{"formula": "(100)-oriented Ag3Pt surface", "sg": "I4/mmm, No. 139", "case": "d_slab = 4.0 Å", "xc": "PBEsol", "workfunction [eV]": 4.82}
{"formula": "(010)-oriented BaAs3 surface", "sg": "P21/c, No. 14", "case": "d_slab = 15.7 Å", "xc": "r²SCAN", "workfunction [eV]": 3.95}
{"formula": "Co2IrW", "case": "slab cut parallel to the (010) plane, thickness ≈ 9 Å, indexed as {10-10} in the underlying hexagonal cell, Ni substituted for the outermost Ir", "xc": "HSE06", "remark": "doubtful", "workfunction [eV]": 4.61}
{"formula": "(100)-oriented Au7Pd5 surface", "sg": "C2/m, No. 12", "case": "d_slab = 19.3 Å", "xc": "r²SCAN", "workfunction [eV]": 5.18}
{"formula": "(100)-oriented BiRuSb surface", "sg": "P21/c, No. 14", "case": "d_slab = 11.4 Å", "xc": "HLE16", "workfunction [eV]": 4.83}
{"formula": "AgMgSr6", "case": "slab cut parallel to the (100) plane, ~9 Å thick ({110} of the parent tetragonal lattice), outermost Mg replaced by Cd", "xc": "r²SCAN", "workfunction [eV]": 2.62}
{"formula": "IrGaAl4", "sg": "I41/amd", "case": "(010) surface, 4.2 Å film", "xc": "HSE06", "workfunction [eV]": 4.42}
{"formula": "4H-Ag", "sg": "P63/mmc", "case": "(11-20) surface, 5.7 Å film", "lab value": "Ag (Fm-3m): work function = 4.74 eV", "xc": "r2SCAN+D3(BJ)", "workfunction [eV]": 4.12}
{"formula": "InPd7", "case": "slab cut parallel to the (100) plane, thickness: approx. 8 Å", "xc": "HSE06", "workfunction [eV]": 4.95}
{"formula": "(010)-oriented Ga2In2La3 surface", "sg": "C2/m, No. 12", "case": "d_slab = 10.4 Å", "xc": "PBEsol", "workfunction [eV]": 3.14}
{"formula": "Ta7Ni6", "sg": "R-3m", "case": "(10-11) surface, 12.5 Å film", "xc": "HISS", "workfunction [eV]": 4.35}
{"formula": "(100)-oriented NiRh2Mg surface", "sg": "I-4m2, No. 119", "case": "d_slab = 3.7 Å", "xc": "r2SCAN+rVV10", "workfunction [eV]": 4.24}